Q: What does LAK on r2SCAN geometries give for an O atom (bonded to 1 In, 1 Ga and 1 Zn; to 2 In, 1 Ga and 1 Zn without the defect; 2.95 Å from the defect) at an O vacancy (charge 0; the missing O was bonded to 2 In and 2 Zn; nearest metals In at 1.4 Å, Zn at 1.8 Å, In at 2.4 Å, Zn at 2.8 Å and In at 3.8 Å) in InGaZnO4 with an amorphous structure (remark: such values missed their lab check; a learned potential made the glass)?
A: The C_Q(¹⁷O) is 4.48 MHz.

Task: estimate the r2SCAN result for an O atom (bonded to 1 In, 1 Ga and 1 Zn at 1.83 to 2.06 Å) in amorphous InGaZnO_x (In/Ga/Zn molar ratio 2/2/1) (pristine structure from quench run 3) (remark: such values missed their lab check; a learned potential made the glass).
Answer: C_Q(¹⁷O) 5.81 MHz and electric field gradient asymmetry parameter 0.64